CuPd in Pm-3m (under uniaxial tension along [100], all other stress components relaxed) was studied in DFT-r2SCAN, where its bond length d of the most stretched Cu–Cu pair at a tensile strain of 0% equals 2.980 Å, its bond length d of the most stretched Cu–Cu pair at a tensile strain of 1% equals 3.010 Å and its bond length d of the most stretched Cu–Cu pair at a tensile strain of 2.5% equals 3.054 Å. Within DFT-r2SCAN, the Σ9 (221)[1-10] symmetric tilt GB in fcc Cu with substitutional Pb (80-site bicrystal (narrowest width 5.1 Å, GBs 12 Å apart) with one Pb per 0.39 nm² of GB, stretched normal to the GB plane at 0 K with the lateral cell vectors frozen, strain defined with respect to the clean GB cell's length) (remark: a rearranged structure's, as it gave way in part first, so it may depend much on the loading steps) is found to have a bond length of the Cu–Cu neighbors most stretched under load at peak stress of 4.20 Å, a largest inscribed-sphere radius at maximum stress, to the nearest nucleus of 2.4 Å and a maximum interatomic lateral slip at the point of maximum stress of 1.6 Å.